With r²SCAN with HSE06 band edges, we obtain for an O-site vacancy in bismuth sesquioxide (P2₁/c) (site 4e at 0.22 0.56 0.57) an emission width at 300 K (hole capture at charge 0) of 0.53 eV.
With r²SCAN, we obtain for the (001) surface of CoSi3P3 (P21) (ending in Si over SiP, from the bulk band edges) an electron affinity of 3.82 eV.